## cadmium cyanamide [R-3m]
DD-RSH-CAM with spin-orbit coupling results
theoretical band gap: 4.6 eV